compound; case; functional; remark; result
bare anatase TiO2(001) after fluorine-for-oxygen substitution (5.5 O nm⁻² replaced, F:O exchange ratio 2:1); 1.28 nm² supercell; r2SCAN+rVV10; "from a provisional projection; the starting surface has a lower form"; "mean ICOHP for F-Ti pairs where the added F binds to 1 Ti -6.54 eV; mean F-Ti bond order (ICOBI) for added F bonded to 1 Ti 0.98"
Mo(CO)6 on hydroxylated β-Ga2O3(010) with 5.8 nm⁻² terminal and 5.8 nm⁻² bridging OH; intact molecule, surface coverage 0.73 nm^-2; r2SCAN+rVV10; -; "minimum H-bond length, surface O-H···O (H···acceptor distance) 2.06 angstrom; largest change in molybdenum-carbon bond length on adsorption -0.034 angstrom"